Task: estimate the DFT (PBE) result for ordered Ge₀.₇₅Sn₀.₂₅ in R3m, no. 160.
Answer: formation energy per atom 0.04 eV atom⁻¹